## near-interface Ga dangling bond (three N neighbours) with an extra S, SiO2 on polar-face GaN, 0.7 Å into the GaN from interface 1, the Ga face, (0001), of GaN against SiO2
TASK results
remark: one site in one model; one charge is only metastable; a lower structure may be missing; the passivant also bonds to other atoms; includes a wider rearrangement of the stack; its depth differs with its charge; the same calculation in HSE06 missed its lab check
(+3/+2) charge transition level above the VBM of GaN: -1.01 eV

## Si replacing N near the interface of Si3N4 on the polar GaN surfaces, 3.9 Å into the GaN from interface 1, the Ga face, (0001), of GaN against Si3N4
DFT-r2SCAN results
remark: one site in one model; includes a wider rearrangement of the stack; the same calculation in HSE06 missed its lab check
(+3/+2) charge transition level above the VBM of GaN: 1.67 eV
(+2/-1) charge transition level above the VBM of GaN: 1.75 eV